crystal & space group & case & functional & remark & atomic volume change ΔΩ/Ω0 [%] \\
\hline
1T-TiS₂ & - & point defect Ba_Ti, doped with 11.1% barium & r²SCAN+D3(BJ) & - & 6.571 \\
BiAu₃Ca₂ & P6/mmm & point defect Mg_Ca (next to 8 Au, 4 Bi and 2 Ca), doped with 12.5% magnesium & r2SCAN meta-GGA & doubtful: the k-mesh, or the interpolation on it, may be too coarse & -0.980 \\
Zn₂Sn₃CdO₆ & Pm & point defect N_O (site 3 of 6), 1 in every 12 substituted & r²SCAN+D3(BJ) & - & -2.729 \\
güggenite (Cu₂MgO₃) & - & point defect P_Mg, doped with 25% phosphorus & r2SCAN meta-GGA & doubtful & -1.829 \\
MnZrGe₂ & P4/nmm & point defect Mo_Mn, 1 in every 8 substituted & r2SCAN meta-GGA & doubtful: the reference from which the result counts may be unsound & 3.014 \\
Sb₂S₃ & P1̄ & point defect Pb_Sb (site 3 of 4), 1 in every 16 substituted & r²SCAN+D3(BJ) & doubtful: the cells may differ in a second way, such as a distortion that only some of them made, so their differences needn't come from the stated change & -4.153 \\
InAl5 & P4/mmm & Ge substituting for Al (site 1 of 3), 1 in 20 & r2SCAN meta-GGA & - & 0.322 \\
Bi₅Fe₂O₁₂ & P1̄ & point defect Se_O (site 3 of 4), 1 in every 24 substituted & r2SCAN meta-GGA & not the ground state; doubtful: the cells may differ in a second way, such as a distortion that only some of them made, so their differences needn't come from the stated change & 6.756 \\
CsRbTe & P4/nmm & Sb substituting for Te, 1 in 8 & r2SCAN meta-GGA & - & 0.868 \\
PdCo & P6̄m2 & point defect Ni_Pd (site 1 of 2), doped with 25% nickel & DFT (PBEsol) & doubtful & -4.239 \\
Pd₉CoFe₂ & P4/mmm & point defect Zn_Co, 1 in every 4 substituted & r2SCAN meta-GGA & - & 0.043 \\
S & P3221 & Cd substituting for S (site 1 of 2), 11.1% Cd & r²SCAN+D3(BJ) & doubtful & -3.476 \\
Ag12Ga3Sn & P4/mmm & Pb substituting for Ga (site 2 of 2), 1 in 6 & r2SCAN meta-GGA & - & 2.487 \\
3R graphite (C) & - & point defect S_C, 1 in every 50 substituted & r²SCAN+rVV10 & doubtful: the k-mesh, or the interpolation on it, may be too coarse & 3.854 \\
VZrHf₅N₇ & R3m & point defect O_N (site 6 of 7), doped with 4.76% oxygen & r2SCAN meta-GGA & doubtful & 1.225 \\
Cs2AgNbS4 & P-1 & Pb substituting for Ag, 1 in 4 & HSE06 hybrid DFT & - & 2.691 \\
Mo₂MgO₅ & Cmcm & point defect S_O (next to 1 Mg and 3 Mo), 1 in every 30 substituted & r2SCAN meta-GGA & doubtful: the cells may differ in a second way, such as a distortion that only some of them made, so their differences needn't come from the stated change & 0.851 \\
Bi₂PdSrO₆ & R3 & point defect Ba_Sr, 1 in every 4 substituted & r2SCAN meta-GGA & doubtful: the cells may differ in a second way, such as a distortion that only some of them made, so their differences needn't come from the stated change & 5.729 \\
Al₃Sc₅N₈ & P4mm & point defect Si_Al (site 2 of 2), doped with 16.7% silicon & r2SCAN meta-GGA & doubtful & 1.684 \\
Ni₄RhNb & F4̄3m & point defect Fe_Rh, 1 in every 4 substituted & r2SCAN meta-GGA & doubtful: the cells may be in different spin or electronic states, so their differences needn't come from the stated change & 0.384 \\
CuAu₃ & Pm3̄m & point defect Hf_Au, doped with 16.7% hafnium & r2SCAN meta-GGA & doubtful & 3.119 \\
Mg3LaAl8 & P3m1 & Ge substituting for Al (site 1 of 4), 12.5% Ge & r2SCAN meta-GGA & - & -0.009 \\
CoAg₂ScF₇ & Imma & point defect Ti_Sc, 1 in every 4 substituted & r2SCAN meta-GGA & not the ground state; doubtful: the cells may be in different spin or electronic states, so their differences needn't come from the stated change & -0.673 \\
cubic CrN & - & point defect Pd_Cr, 1 in every 16 substituted & DFT (PBEsol) & not the ground state; doubtful: the k-mesh, or the interpolation on it, may be too coarse & 2.188 \\
BiCd₂Ag₃O₆ & C2/m & point defect As_O (site 2 of 2), 1 in every 18 substituted & r2SCAN meta-GGA & - & 4.243 \\
InZn₁₂ & I4/mmm & point defect Ga_Zn (site 3 of 3), doped with 4.17% gallium & r2SCAN meta-GGA & - & 1.311 \\
BN & P-6m2 & Au substituting for B (site 1 of 2), 12.5% Au & r²SCAN+rVV10 & doubtful & 8.647 \\
inverse perovskite InTi₃N & - & point defect Zr_Ti, doped with 4.17% zirconium & r2SCAN meta-GGA & - & 1.420 \\
h-WO₃ & P6/mmm & point defect Hf_W, doped with 16.7% hafnium & r2SCAN meta-GGA & doubtful & 4.088 \\
CoNaF₃ & Cmcm & point defect O_F (site 1 of 2), 1 in every 18 substituted & HSE06 hybrid DFT & doubtful: the run may have ended in a false, metastable or unconverged electronic or spin state & -0.617 \\
CoTiGe & P31m & point defect Mo_Ge (next to 3 Co and 6 Ti), 1 in every 9 substituted & r2SCAN meta-GGA & doubtful: the reference from which the result counts may be unsound & 0.506 \\
Al₉CoRuMo & R3 & point defect Fe_Co, 1 in every 4 substituted & r2SCAN meta-GGA & doubtful: the cells may differ in a second way, such as a distortion that only some of them made, so their differences needn't come from the stated change & 0.544 \\